r2SCAN ΔSCF on r2SCAN+rVV10 geometries predicts that a surface Ni atom (bonded to 4 Si, and to C and Ni of the adsorbate; 0.3 Å above the adsorbate-free surface's top heavy atom) beside intact adsorbed Ni(CO)4 on clean NiSi(010) surface (indexed in Pnma with b as the shortest axis) (adsorption density 0.89 nm⁻²) (remark: its lab check passed, but had no case like this; the thin slab distorts; the surface is metastable, as it has a lower form; partly dissociated, with a bond stretched by over 18%; its calibration, in a metal, may not carry over; at best metastable, as a reacted form is lower) has a core-level Ni 2p3/2 binding energy (from the Fermi level, calibrated to one measured line) of 853.79 eV.